Formula  Symmetry  System  Method  Remark  Result
hydrogenated amorphous silicon carbonitride (SiCN:H) with 21% H (modelled as Si46N32C26H28)  -  one H2O molecule, at one cell's bottleneck, in a ring of 11 Si, 5 C and 6 N atoms, centred 1.71 Å from the nearest atom of the undisturbed glass, closest contact H to H 1.60 Å  r2SCAN+rVV10  the glass is a bond-switching model; for the intact gas, which may also react with the glass  length of the activated jump 3.6 Å; max net atomic shift over the hop (glass atoms only) 0.5 Å; energy barrier for that single jump from its higher-energy side at coarser settings 0.37 eV; activation energy for that single hop out of the deeper well (coarser computational settings) 0.51 eV
Si1 Y1  Cmcm, #63  interstitial Cl atom (Cl_i)  RPBE  not checked against measurements  relative formation energy of Cl (most stable site = 0) under extreme Y-rich conditions, at which a native defect forms at no energy cost 2.73 eV; relative formation energy of Cl (most stable site = 0) under extreme Si-rich conditions, at which a native defect forms at no energy cost 0.59 eV; defect formation energy relative to the lowest-energy Cl site, with chemical potentials halfway between their extremes 1.12 eV
bare Cu(111) surface  -  reaction ethanedithiol → C2H5S2* + H* (by S-H scission; ethanedithiol = 1,2-ethanedithiol), supercell area of 0.88 nm²  RPBE//r2SCAN+rVV10  not checked against measurements  reaction energy from the separated reactants to the adsorbed products, with the surface annealed -0.30 eV
amorphous phase of In-Ga-Zn-O with 1:2:1 cation stoichiometry  -  O atom (bonded to 1 In and 2 Ga; 3.95 Å from the defect) at an O vacancy holding two H (charge 0; as two H on metals; the missing O was bonded to 1 Ga and 3 Zn; nearest metals Zn at 1.7 Å, Zn at 1.9 Å, Zn at 1.9 Å, Ga at 2.4 Å and In at 3.5 Å)  LAK on r2SCAN geometries  such values missed their lab check; a learned potential made the glass; includes a lasting rearrangement of the glass  C_Q (e²qQ/h) of ¹⁷O 5.84 MHz